InAl4N5 (Imm2) (-3% biaxial strain in the (001) plane) was studied in DFT (PBEsol), where its V/N equals 11.0 Å3/atom.